DFT results

triclinic BaLaF$_{6}$ (P$\bar{1}$, No. 2)
functional: DFT-r2SCAN
d ln μ/d ln V of the magnetic moment μ: 0.01
B: 55.3 GPa

orthorhombic K$_{2}$TlCdCl$_{5}$ (Immm, No. 71)
functional: r²SCAN shifted to the HSE06 gap+SOC
direct absorption onset at α = 1 μm⁻¹: 4.90 eV
calculated absorption threshold measured from the band-gap energy: 0.12 eV
direct absorption onset at α = 10 μm⁻¹: 5.31 eV
linear absorption coefficient (direct transitions, 589 nm): 0.00 per μm
limiting efficiency of a 0.5-micrometre-thick solar cell based on the direct absorption spectrum: 0.0 %

orthorhombic Y$_{4}$RhCu$_{3}$ (Pmm2, No. 25)
functional: DFT-r2SCAN
absorption cross section per particle volume (C$_{abs}$/V) for a small sphere immersed in water, 400 to 700 nm: 23 μm²/μm³
absorption cross section per particle volume (C$_{abs}$/V) for a small sphere immersed in water, 700 to 1350 nm: 5.7 μm²/μm³

orthorhombic C$_{5}$H$_{8}$ClNO$_{3}$ (P2$_{1}$2$_{1}$2$_{1}$, No. 19)
functional: r²SCAN+SOC
valence-band spin-splitting energy: 0.00 meV
spin-orbit-induced spin splitting in the conduction band: 0.00 meV

tetragonal In$_{2}$GaBi (P4/mmm, No. 123)
functional: r²SCAN+rVV10
optical reflectivity R at 450 nm: 80 %
optical reflectivity R at 550 nm: 82 %
optical reflectivity R at 633 nm: 83 %
optical reflectivity R at 650 nm: 84 %

triclinic BiVO(PO$_{4}$) (P$\bar{1}$, No. 2)
functional: r²SCAN+U
number of 3p electrons per phosphorus atom in filled states: 1.0
P 3p-band center vs. VBM (occupied states): -7.94 eV
number of 2p electrons per oxygen atom in filled states: 5.0
O 2p-band center vs. VBM (occupied states): -5.53 eV

monoclinic Ba$_{2}$Ag$_{2}$Zn$_{3}$ (C2/m, No. 12)
functional: DFT-r2SCAN
L*: 80
a* coordinate in CIELAB color space: 3
CIELAB b* (+ yellow, − blue): 2
C* value in CIELAB color space: 3

orthorhombic CaLa$_{3}$Ga$_{2}$ (Pmc2$_{1}$, No. 26)
functional: DFT-r2SCAN
average volume of calcium atoms by Bader partitioning: 17.0 Å3
average volume of lanthanum atoms by Bader partitioning: 27.9 Å3
average volume of gallium atoms by Bader partitioning: 37.9 Å3

cubic YPdPtSn (F$\bar{4}$3m, No. 216)
functional: DFT-r2SCAN
optical reflectivity R at 450 nm: 22 %
optical reflectivity R at 550 nm: 59 %
optical reflectivity R at 633 nm: 70 %
optical reflectivity R at 650 nm: 71 %

tetragonal AgHg$_{2}$BSe$_{4}$ (I$\bar{4}$, No. 82)
functional: r²SCAN+rVV10
energy separation ΔE to the next valence band: 0.00 eV

triclinic C$_{21}$H$_{15}$BrN$_{2}$S (P$\bar{1}$, No. 2)
functional: r²SCAN+rVV10
formation energy per atom: 0.0 eV atom⁻¹

monoclinic Cu$_{3}$F$_{8}$ (P2$_{1}$/c, No. 14)
functional: DFT-r2SCAN
volume: 12 A^3/atom

tetragonal ScVCu$_{4}$Zn$_{2}$ (P4/mmm, No. 123)
functional: DFT-r2SCAN
average volume of scandium atoms by Bader partitioning: 10.3 Å3
average volume of vanadium atoms by Bader partitioning: 10.8 Å3
average volume of copper atoms by Bader partitioning: 14.8 Å3
average volume of zinc atoms by Bader partitioning: 13.8 Å3

cubic Sr$_{3}$Pt$_{4}$Al$_{4}$ (I$\bar{4}$3m, No. 217)
functional: DFT-r2SCAN
calculated E$_{g}$: 0.0 eV

monoclinic Sr$_{3}$Ti$_{5}$O$_{12}$ (C2/c, No. 15)
functional: r²SCAN+U shifted to the HSE06 gap
refractive index in the long-wavelength limit: 2.02
electronic part of the relative permittivity (ε$_{el}$): 4.07
real refractive index (589 nm): 2.11
direct absorption onset at α = 1 μm⁻¹: 2.51 eV
calculated absorption threshold measured from the band-gap energy: 0.13 eV
direct absorption onset at α = 10 μm⁻¹: 5.64 eV

weberite-type Ag$_{2}$ZnFeF$_{7}$
functional: DFT-HSE06
calculated minimum vertical gap between the valence and conduction bands: 2.93 eV